First-principles data

[PBEsol] ordered Sc0.5Ga0.5N (#156): lowest zone-center optical phonon frequency (negative if imaginary) = 144.8 cm⁻¹, direction-averaged lattice contribution to the thermal conductivity at 300 K = 47.60 W/m-K, lattice thermal conductivity perpendicular to the c axis at 300 K = 52.74 W/m-K, directionally averaged lattice thermal conductivity at 300 K without isotope scattering = 49.00 W/m-K
[PBEsol] O3-NaRhO2 (R-3m): lowest zone-center optical phonon frequency (negative if imaginary) = 174.7 cm⁻¹, direction-averaged lattice contribution to the thermal conductivity at 300 K = 36.75 W/m-K, lattice thermal conductivity perpendicular to the c axis at 300 K = 51.15 W/m-K, lattice thermal conductivity κL along c at 300 K = 7.957 W/m-K, directionally averaged lattice thermal conductivity at 300 K without isotope scattering = 36.80 W/m-K